{"formula": "amorphous SiO2 with 4.1 OH per nm²", "case": "band of the antisymmetric C-H stretch of CH3 bonded to N (mixed with the antisymmetric C-H stretch of CH3 bonded to Si; the lower in wavenumber of 2 such; one mode per cell) at the reacting site before the step O-H* + O-SiMe2(NMe2)* → (O)2SiMe2* + HNMe2 (earlier: SiMe2(NMe2)2 binds at O-H and loses NMe2 as HNMe2), 1.5 nm² cell", "xc": "DFT (PBEsol)", "remark": "not checked against measurements; one small patch, and a learned potential made the glass", "infrared intensity (per cell, field normal to the surface) [km/mol]": 0.9}
{"formula": "amorphous InGaZnO₄ with a low mass density of 5.24 g cm⁻³", "case": "Ga atom (bonded to 4 O; 3.73 Å from the defect) at an O vacancy (charge 0; the missing O was bonded to 2 Ga and 2 Zn; nearest metals Ga at 1.5 Å, Ga at 1.6 Å, Zn at 2.5 Å, Zn at 3.3 Å and Zn at 3.6 Å)", "xc": "r2SCAN meta-GGA", "remark": "not checked against measurements; a learned potential made the glass; with the core hole its sign may differ", "initial-state Ga 1s binding-energy shift (relative to its element's mean in the defect-free film) [eV]": -0.50, "initial-state Ga 1s binding-energy shift (relative to the same atom without the defect) [eV]": -0.18}